Crystal	Space group	Case	Theory	Remark	ΔE_f [eV atom⁻¹]	expt.
rhombohedral ordered PbS0.5Se0.5	R-3m	-	r²SCAN	-	-0.70	-
tetragonal Mg2HfZrO6	P4/mmm	-	r²SCAN	-	-2.75	-
cubic Laves phase YAl2	-	-	PBE	doubtful	-0.54	formation enthalpy -0.523 eV/atom (298 K)
monoclinic CdP4	P21/c	-	revTPSS	doubtful: it includes the strain energy of another functional's geometry	-0.04	-
rhombohedral TiMoNi3Al3	R3m	-	PBEsol	-	-0.37	-
Ni4GeSi3	R3	-	LDA	-	-0.41	-
cubic ScZn2SbO6	Fm-3m	-	PBEsol	-	-1.39	-
cubic VN	Fm-3m	-	PBEsol	-	-1.20	formation enthalpy -218 kJ/mol (face centred cubic)
V4FeSi	P4/mcc	-	PBE	-	-0.21	-
rhombohedral Hf2Ti2C3N	R3m	-	PET-MAD-S 1.6 (machine-learned potential)	-	-1.33	-
trigonal HfSiC2	P3m1	P3m1 ordering, 38% unlike pairs	PBE	doubtful: it includes the strain energy of another functional's geometry	-0.05	-
tetragonal Ag2AlGaS4	I-4	-	r²SCAN	-	-0.79	-
orthorhombic ZrNb3O8	Pmmm	-	r²SCAN	doubtful: it includes the strain energy of another functional's geometry	-2.86	-
monoclinic ordered Si1.5Ge0.5C	Pm	-	r2SCAN+rVV10	doubtful: it includes the strain energy of another functional's geometry	0.17	-
orthorhombic ordered Mg0.4Zn0.6O	Imm2	-	PBEsol	-	-1.97	-
PtWTe4	P2/m	-	PBE	doubtful: it includes the strain energy of another functional's geometry	-0.04	-
Ti2Nb3CrN6	P3m1	-	r²SCAN	doubtful: it includes the strain energy of another functional's geometry	-1.27	-
rhombohedral Sn2CSi	R3m	-	SevenNet-0 (machine-learned potential)	-	0.56	-
trigonal Ag5InSbO6	P312	-	LDA	-	-0.91	-
triclinic AgMnPO4	P-1	-	PBE+U	-	-2.13	-
tetragonal LuNi4P2	P42/mnm	-	PBEsol	-	-0.91	-
NdNi2P4	Fddd	-	PBE	-	-0.71	-
SiC	Pmm2	-	LDA	doubtful: it includes the strain energy of another functional's geometry	0.83	SiC (3C, F-43m): formation enthalpy -62.7 kJ/mol (298 K)
rhombohedral Na2MoCl3Br3	R3m	-	AM05	doubtful: it includes the strain energy of another functional's geometry	-1.20	-